{"formula": "Hf2TaGe4Si2", "sg": "C222, orthorhombic", "xc": "PET-OMat-S (machine-learned potential)", "formation energy [eV/atom]": -0.38}
{"formula": "YScAl2O6", "sg": "R3, rhombohedral", "xc": "LDA", "formation energy [eV/atom]": -3.74}
{"formula": "ordered CdS0.5Se0.5", "sg": "P6_3mc, hexagonal", "xc": "PBEsol", "formation energy [eV/atom]": -0.58}
{"formula": "PbSbAsO6", "sg": "P312, trigonal", "xc": "r2SCAN", "formation energy [eV/atom]": -1.52}
{"formula": "elpasolite Rb2KCrF6", "xc": "PBEsol", "formation energy [eV/atom]": -2.82}
{"formula": "wurtzite CdS", "xc": "PBE", "formation energy [eV/atom]": -0.64, "experimental value": "formation enthalpy = -161.9 kJ/mol (hexagonal)"}
{"formula": "KNaMn2Fe2As4", "sg": "Cmm2", "xc": "LDA", "remark": "doubtful: it includes the strain energy of another functional's geometry", "formation energy [eV/atom]": -0.28}
{"formula": "BaNbO3", "sg": "P6_3/mmc, hexagonal", "xc": "AM05", "formation energy [eV/atom]": -2.95}
{"formula": "KAgSb2S4", "sg": "C2, monoclinic", "xc": "MACE-MPA-0 (machine-learned potential)", "formation energy [eV/atom]": -0.45}
{"formula": "PdNiGeSi", "sg": "Pmn21", "xc": "PBE", "formation energy [eV/atom]": -0.41}
{"formula": "Tl3GeF7", "sg": "P4/mbm, tetragonal", "xc": "LDA", "remark": "doubtful: it includes the strain energy of another functional's geometry", "formation energy [eV/atom]": -2.23}
{"formula": "tetragonal CsAgCl2", "xc": "PBE+D3(BJ)", "formation energy [eV/atom]": -1.35}
{"formula": "Ru4Cu3Al3", "sg": "C2/m, monoclinic", "xc": "r2SCAN", "formation energy [eV/atom]": -0.19}
{"formula": "TaNbRu2", "sg": "P4/mmm", "xc": "MACE-MPA-0 (machine-learned potential)", "formation energy [eV/atom]": -0.28}
{"formula": "BiIr2NbS8", "sg": "Pmn2_1, orthorhombic", "xc": "MACE-MPA-0 (machine-learned potential)", "remark": "doubtful: it includes the strain energy of another functional's geometry", "formation energy [eV/atom]": -0.41}
{"formula": "Pb2Ge2TeSe3", "sg": "Cm", "xc": "LDA", "formation energy [eV/atom]": -0.30}
{"formula": "ordered Sn0.5Si0.5O2", "sg": "I4_1md, tetragonal", "xc": "PBEsol", "formation energy [eV/atom]": -2.17}
{"formula": "SnMoSSe3", "sg": "Cm", "xc": "LDA", "remark": "doubtful: it includes the strain energy of another functional's geometry", "formation energy [eV/atom]": -0.29}
{"formula": "ordered In0.4Al0.6P", "sg": "Imm2, orthorhombic", "xc": "PBE", "remark": "doubtful: it includes the strain energy of another functional's geometry", "formation energy [eV/atom]": -0.45}
{"formula": "anti-ThCr2Si2-type Ce2BiO2", "sg": "I4/mmm, tetragonal", "xc": "MACE-MPA-0 (machine-learned potential)", "formation energy [eV/atom]": -2.70}
{"formula": "In2AsSb", "sg": "Pmn21", "xc": "PBE", "formation energy [eV/atom]": -0.17}
{"formula": "Zr2Hf2C3N", "sg": "I4/mmm", "xc": "PET-OMAD-S (machine-learned potential)", "formation energy [eV/atom]": -1.28}
{"formula": "Sn3Si5Ge4", "sg": "P31m, trigonal", "xc": "MS2", "remark": "doubtful: it includes the strain energy of another functional's geometry", "formation energy [eV/atom]": 0.15}
{"formula": "rutile SnO2", "xc": "PBEsol", "formation energy [eV/atom]": -1.75, "experimental value": "formation enthalpy = -138.1 kcal/mol (291 K)"}
{"formula": "Rb2KB2Ta3O12", "sg": "Amm2, orthorhombic", "xc": "SevenNet-l3i5+D3(BJ) (machine-learned potential)", "formation energy [eV/atom]": -2.67}
{"formula": "Cd2PCl", "sg": "R3m, rhombohedral", "xc": "r2SCAN", "formation energy [eV/atom]": -0.50}
{"formula": "Bi5SbTe9", "sg": "Cm, monoclinic", "case": "ultrathin sheet, 1 layer", "xc": "LDA", "formation energy [eV/atom]": -0.13}
{"formula": "HfSnN2Cl2", "case": "sheet", "xc": "PBE", "formation energy [eV/atom]": -1.00}
{"formula": "FeAs4", "sg": "C2/c, monoclinic", "xc": "PBEsol", "formation energy [eV/atom]": -0.15}
{"formula": "Sn2PbGe3Se6", "case": "ultrathin sheet", "xc": "PBE+SOC", "remark": "doubtful: it includes the strain energy of another functional's geometry", "formation energy [eV/atom]": -0.27}
{"formula": "Mo3VS8", "sg": "Pmm2, orthorhombic", "xc": "PET-OMAD-S (machine-learned potential)", "remark": "doubtful: it includes the strain energy of another functional's geometry", "formation energy [eV/atom]": -0.98}
{"formula": "TaMo3S5Se3", "sg": "Pm, monoclinic", "xc": "vdW-DF-cx", "remark": "doubtful: it includes the strain energy of another functional's geometry", "formation energy [eV/atom]": -0.95}